Q: What does DFT-r2SCAN give for a film, in (010) orientation, of Ni2GaP (~8 Å thick, indexed on the ordered crystal's axes)?
A: The DOS within ~0.2 eV of E_F is 0.535 states/eV per atom.

Q: What does TASK give for the (010) surface plane of In3Se2S2 [C2/m, no. 12] (film 3.9 angstroms in thickness)?
A: The DOS within ~0.2 eV of E_F is 0.698 states/eV per atom.